Computed values

Calculations on C54 TiSi2 (Fddd) (+1% equibiaxial strain in (001)) with PBEsol yield a maximum distance from Si to its first-shell neighbors of 2.793 Å and an ε⊥ (normal to the (001) plane) of -0.235 %.